Crystal & Symmetry & Theory & Enthalpy of formation [eV atom⁻¹] \\
\hline
Mo$_3$CsSe$_3$ & P6$_3$/m, No. 176 & DFT-r2SCAN & -0.87 \\
Nb$_2$Ag$_3$Rb$_3$S$_8$ & C2, No. 5 & r²SCAN+rVV10 & -1.03 \\